According to r2SCAN+U, K2FeMo2O8·2H2O (P-1) has a K 3p orbital occupancy per atom of 6.0, an occupied K 3p band center relative to the valence band maximum of -12.73 eV, a Fe 3d orbital occupancy per atom of 6.1, an occupied Fe 3d band center relative to the valence band maximum of -3.21 eV, a Mo 4d orbital occupancy per atom of 3.4 and an occupied Mo 4d band center relative to the valence band maximum of -5.39 eV.
At the r2SCAN+rVV10 level, KNaSnS2 (C2/m) shows a K 3p orbital occupancy per atom of 6.0, an occupied K 3p band center relative to the valence band maximum of -13.70 eV, a Sn 5s orbital occupancy per atom of 1.6, an occupied Sn 5s band center relative to the valence band maximum of -5.84 eV, a Sn 5p orbital occupancy per atom of 2.1 and a S 3p orbital occupancy per atom of 4.9.
At the r2SCAN meta-GGA level, Na5TcO6 (C2/m) shows a Tc 4d orbital occupancy per atom of 4.2, an occupied Tc 4d band center relative to the valence band maximum of -4.40 eV, an O 2p orbital occupancy per atom of 5.0 and an occupied O 2p band center relative to the valence band maximum of -1.55 eV.
At the r2SCAN meta-GGA level, tetragonal ordered ZrVSn₀.₅Si₀.₅ (P4mm, no. 99) shows a Sn 5p orbital occupancy per atom of 3.1, a mean energy of the filled tin 5p states measured from the Fermi level of -2.84 eV, a Si 3p orbital occupancy per atom of 3.1 and a mean energy of the filled silicon 3p states measured from the Fermi level of -2.94 eV.
At the r2SCAN meta-GGA level, orthorhombic VCrNiIr (Pmmm, no. 47) shows an Ir 5d orbital occupancy per atom of 8.0 and a mean energy of the filled iridium 5d states measured from the Fermi level of -3.59 eV.
At the r2SCAN+rVV10 level, monoclinic C₁₄H₁₂BrF₃O₂ (P2₁, no. 4) shows a Br 4p orbital occupancy per atom of 5.0, an occupied Br 4p band center relative to the valence band maximum of -1.83 eV, a F 2p orbital occupancy per atom of 5.3 and an occupied F 2p band center relative to the valence band maximum of -6.01 eV.
At the r2SCAN meta-GGA level, tetragonal YGa₅Al (P4/mmm, no. 123) shows an Y 4d orbital occupancy per atom of 2.5, a mean energy of the filled yttrium 4d states measured from the Fermi level of -2.50 eV, a Ga 4s orbital occupancy per atom of 1.1, a mean energy of the filled gallium 4s states measured from the Fermi level of -5.96 eV, a Ga 4p orbital occupancy per atom of 1.9 and a mean energy of the filled gallium 4p states measured from the Fermi level of -3.28 eV.
According to r2SCAN+rVV10, monoclinic C₁₃H₉N₃O₂ (P2₁, no. 4) has a C 2p orbital occupancy per atom of 2.8, an occupied C 2p band center relative to the valence band maximum of -5.13 eV, a H 1s orbital occupancy per atom of 0.7, an occupied H 1s band center relative to the valence band maximum of -6.18 eV, an O 2p orbital occupancy per atom of 4.3 and an occupied O 2p band center relative to the valence band maximum of -4.21 eV.
According to r2SCAN meta-GGA, rhombohedral La₂Zr₃Zn₂ (R3m, no. 160) has a Zn 3d orbital occupancy per atom of 9.9 and a mean energy of the filled zinc 3d states measured from the Fermi level of -7.18 eV.
According to r2SCAN meta-GGA, tetragonal LiZr₃Ir₄ (I4/mmm, no. 139) has a Zr 4d orbital occupancy per atom of 3.0, a mean energy of the filled zirconium 4d states measured from the Fermi level of -3.50 eV, an Ir 5d orbital occupancy per atom of 8.0 and a mean energy of the filled iridium 5d states measured from the Fermi level of -3.24 eV.
According to r2SCAN+rVV10, BiS (Cm) has a Bi 6s orbital occupancy per atom of 1.9, a mean energy of the filled bismuth 6s states measured from the Fermi level of -10.85 eV, a Bi 6p orbital occupancy per atom of 2.5, a S 3p orbital occupancy per atom of 4.7 and a mean energy of the filled sulfur 3p states measured from the Fermi level of -3.24 eV.
At the r2SCAN meta-GGA level, YPtAu (Cmcm) shows an Y 4d orbital occupancy per atom of 2.0, a mean energy of the filled yttrium 4d states measured from the Fermi level of -3.00 eV, a Pt 5d orbital occupancy per atom of 9.1, a mean energy of the filled platinum 5d states measured from the Fermi level of -3.21 eV, an Au 5d orbital occupancy per atom of 9.7 and a mean energy of the filled gold 5d states measured from the Fermi level of -4.36 eV.
According to r2SCAN meta-GGA, orthorhombic Sc₆Rh₂Al (Immm, no. 71) has a Sc 3d orbital occupancy per atom of 1.8, a mean energy of the filled scandium 3d states measured from the Fermi level of -1.59 eV, a Rh 4d orbital occupancy per atom of 8.5, a mean energy of the filled rhodium 4d states measured from the Fermi level of -2.99 eV, an Al 3p orbital occupancy per atom of 2.8 and a mean energy of the filled aluminum 3p states measured from the Fermi level of -1.94 eV.
At the r2SCAN meta-GGA level, hexagonal Au₂InSb (P-6m2, no. 187) shows a Sb 5s orbital occupancy per atom of 1.8, a mean energy of the filled antimony 5s states measured from the Fermi level of -9.39 eV, a Sb 5p orbital occupancy per atom of 3.4 and a mean energy of the filled antimony 5p states measured from the Fermi level of -3.44 eV.
According to r2SCAN meta-GGA, monoclinic Pd₈Pt₂Ga (C2/m, no. 12) has a Ga 4p orbital occupancy per atom of 2.0 and a mean energy of the filled gallium 4p states measured from the Fermi level of -3.89 eV.
At the r2SCAN meta-GGA level, orthorhombic HfZrZn₂In (Amm2, no. 38) shows a Hf 5d orbital occupancy per atom of 3.4, a mean energy of the filled hafnium 5d states measured from the Fermi level of -1.82 eV, a Zr 4d orbital occupancy per atom of 3.4, a mean energy of the filled zirconium 4d states measured from the Fermi level of -1.62 eV, a Zn 3d orbital occupancy per atom of 9.9 and a mean energy of the filled zinc 3d states measured from the Fermi level of -7.31 eV.